ZnInGaO4 (space group R3m), Ag on In's site, ordered model, neutral, 2 unpaired electrons, 1e20 defects/cm³ by r2SCAN + T-matrix and Boltzmann transport (remark: this method missed its lab check; leaves out scattering by the defect's spin or reorientation; the change in the bonds probably reaches beyond the atoms calculated; the real, disordered material conducts heat much less well) → lattice thermal conductivity at 300 K (perpendicular to c) 25.9 W/(m K), lattice thermal conductivity at 300 K (along c) 16.6 W/(m K)
beta-Si3N4, Bi at the Si position, q = -1, Bi relaxed off-site to a vacancy–interstitial-like geometry, no electron–phonon scattering, isotropic average by r2SCAN + T-matrix and Boltzmann transport (remark: this method missed its lab check on dopants that give free carriers; the defect's scattering is probably a little low; this method makes the pure crystal's conductivity far too high) → lattice thermal conductivity at 300 K (1e17 defects/cm³) 203 W/(m K), lattice thermal conductivity at 300 K (1e18 defects/cm³) 189 W/(m K), lattice thermal conductivity at 300 K (1e19 defects/cm³) 136 W/(m K), lattice thermal conductivity at 300 K (1e20 defects/cm³) 50.7 W/(m K)